According to HSE06, Cs20P6TeCl14 (space group No. 147) has a theoretical least direct gap of 1.40 eV.
At the r2SCAN level, a (010)-oriented K3SiTe3 surface (space group No. 12) shows an ionization energy of 3.34 eV.
According to r2SCAN, the (001) surface of LiBa3Sc2GaAs2O5 (space group I-4m2) (remark: may be polar) has a surface energy of 0.95 J/m².
According to r2SCAN+rVV10, PbAuInO5 (space group No. 33) has a magnetic moment of 0.00 μB per atom.